First-principles data

beta-Si3N4 (P63/m), Mg on Si's site, charge 0, spin 1, about Cs symmetry, nucleus: Si with 4 N at 1.65 to 1.77 Å, 3.56 Å from the atom with the most spin, mean of 2 alike by HSE06 (remark: the isotropic part lacks core polarization) => isotropic hyperfine interaction with the ²⁹Si nucleus 2.57 MHz, anisotropic ²⁹Si hyperfine constant b (A∥ = a + 2b) -0.19 MHz
c-silicon, vanadium interstitial defect, charge +1, spin 2, about D2d symmetry, nucleus: Si with 4 Si at 2.35 to 2.41 Å and 1 V at 2.74 Å, 2.74 Å from the atom with the most spin, mean of 4 alike by r²SCAN on HSE06 geometries (remark: the ground state is unsure; the isotropic part lacks core polarization) => isotropic hyperfine interaction with the ²⁹Si nucleus 4.00 MHz, anisotropic ²⁹Si hyperfine constant b (A∥ = a + 2b) -2.39 MHz
4H-SiC (P63mc), interstitial W, 4H polytype, charge +1, spin 1/2, about C3v symmetry, nucleus: Si with 4 C at 1.86 to 1.89 Å, 4.93 Å from the atom with the most spin, mean of 3 alike by PBEsol on HSE06 geometries (remark: the isotropic part lacks core polarization) => isotropic hyperfine interaction with the ²⁹Si nucleus -7.72 MHz, anisotropic ²⁹Si hyperfine constant b (A∥ = a + 2b) -0.41 MHz
Si2N2O (Cmc21), Al on Si's site next to a vacancy of N, charge +1, spin 1/2, about C1 symmetry, nucleus: Si with 1 O at 1.59 Å and 2 N at 1.69 to 1.70 Å, with the most spin by PBEsol on HSE06 geometries (remark: this charge is never the stable one; not fully relaxed; the isotropic part lacks core polarization) => isotropic hyperfine interaction with the ²⁹Si nucleus -239 MHz, anisotropic ²⁹Si hyperfine constant b (A∥ = a + 2b) -26.0 MHz
alpha-quartz SiO2 (P3221), Zn on Si's site, charge -1, spin 1/2, about C2 symmetry, nucleus: Si with 4 O at 1.59 to 1.63 Å, 1.59 Å from the atom with the most spin, mean of 2 alike by HSE06 (remark: the isotropic part lacks core polarization) => isotropic hyperfine interaction with the ²⁹Si nucleus 8.13 MHz, anisotropic ²⁹Si hyperfine constant b (A∥ = a + 2b) -0.73 MHz
zincblende SiGe (F$\bar{4}$3m), missing silicon atom ($\mathrm{v_{Si}}$), an ordered alloy, charge -3, spin 1/2, about C2v symmetry, nucleus: Si with 4 Ge at 2.40 to 2.43 Å, 2.43 Å from the atom with the most spin, mean of 4 alike by DD-PBE0 on HSE06 geometries (remark: the isotropic part lacks core polarization) => isotropic hyperfine interaction with the ²⁹Si nucleus -5.71 MHz, anisotropic ²⁹Si hyperfine constant b (A∥ = a + 2b) -1.56 MHz